With LDA, we obtain for the (110) surface of YSO [Cmce, orthorhombic] (5.1 Å film) a CBM depth below vacuum of 2.64 eV.
Calculations on the (110) surface of RbHgF2Br [P21/m, monoclinic] (11.7 Å film) with LDA yield a CBM depth below vacuum of 4.07 eV.
Calculations on the (001) surface of Cu2ZrSSeTe [C2/m, monoclinic] (7.0 Å film) with PBEsol yield a CBM depth below vacuum of 4.03 eV.
Calculations on the (010) surface of La2WN4 [Fddd, orthorhombic] (10.6 Å film) with HSE06 yield a CBM depth below vacuum of 2.56 eV.
With HISS+SOC, we obtain for the (010) surface of TiTe [Pnma, orthorhombic] (11.0 Å film) (remark: doubtful) a CBM depth below vacuum of 3.99 eV.
With PBEsol, we obtain for the (110) surface of CaSn2S3 [I4/mmm, tetragonal] (8.6 Å film) a CBM depth below vacuum of 3.27 eV.
Calculations on a sheet of ZrPtSe4 [C2/m] (1 layer) with rVV10 yield a CBM depth below vacuum of 4.76 eV.
With PBEsol, we obtain for the (010) surface of KCaBrI2 [P21/m, monoclinic] (4.6 Å film) a CBM depth below vacuum of 2.46 eV.
With rev-vdW-DF2, we obtain for a sheet of BaSeS [Cmcm] (3 layers) a CBM depth below vacuum of 3.92 eV.
With r²SCAN, we obtain for the (001) surface of GaSb [P42/mnm, tetragonal] (6.5 Å film) a CBM depth below vacuum of 4.83 eV. Experiment gives GaSb (zincblende, F-43m) an electron affinity of 4.03 eV (300 K).
With HSE06, we obtain for the (110) surface of InGaSb2 [Pmc21] (3.9 Å film) a CBM depth below vacuum of 3.47 eV.
With HSE06, we obtain for the (100) surface of NaCuF3 [Pnma] (8.3 Å film) a CBM depth below vacuum of 4.19 eV.
With r2SCAN+D3(BJ), we obtain for a freestanding sheet of HgTeSe2 [C2/m, monoclinic] (5 layers) a CBM depth below vacuum of 4.47 eV.
Calculations on the (010) surface of Cu2ZnSiS3Te [Cm, monoclinic] (7.5 Å film) with HSE06 yield a CBM depth below vacuum of 3.42 eV.
Calculations on S on the Se site in a sheet of MgPSe3 (1 in 24) with rev-vdW-DF2 yield a CBM depth below vacuum of 3.97 eV.
Calculations on the (11-20) surface of Cs4BeP2 [R-3m, rhombohedral] (14.9 Å film) with PBEsol+D3(BJ) yield a CBM depth below vacuum of 1.68 eV.
With PBEsol, we obtain for the (11-20) surface of Zr2N2Te [P63/mmc, hexagonal] (5.5 Å film) a CBM depth below vacuum of 4.64 eV.
Calculations on a neutral Al vacancy in a sheet of AlSCl (36-atom cell) with HSEsol (remark: doubtful) yield a CBM depth below vacuum of 6.82 eV.
With rMS-RPBEl, we obtain for the (11-20) surface of ordered AlP0.4Sb0.6 [R3m, rhombohedral] (6.2 Å film) a CBM depth below vacuum of 4.84 eV.
Calculations on a freestanding sheet of ScBiSb2Se6 with PBEsol (remark: doubtful) yield a CBM depth below vacuum of 4.45 eV.
With r²SCAN, we obtain for the (100) surface of AuTlS2 [P4/mbm] (14.8 Å film) a CBM depth below vacuum of 5.00 eV.
With r²SCAN, we obtain for a (100) surface slab of SrZn2As2 (about 8 Å thick (on the ordered crystal's own axes), with P for the outermost As) a CBM depth below vacuum of 3.36 eV.
Calculations on the (010) surface of AgAlS2 [Pna21, orthorhombic] (3.9 Å film) with HSE06 yield a CBM depth below vacuum of 3.12 eV.
Calculations on the (0001) surface of YF3 [P-3c1] (3.5 Å film) with PBEsol yield a CBM depth below vacuum of 2.06 eV.